[GGA-PBE] ZrTi3Si4 [#25]: volume = 16 Å³/atom
[GGA-PBEsol] Ag2GeO3 [#36]: volume = 14 Å³/atom